First-principles data

Formula, Space group, System, Theory, Result
Cu₂SrBaO₈, "P1, No. 1", -, DFT (PBEsol), volume per atom 13.6 Å³ per atom
Mn₆Cd₄TeS₃Se₆, "Pm, No. 6", antiferromagnetic order between adjacent (010) planes, DFT (PBEsol), magnetization M 0.00 Bohr magnetons per atom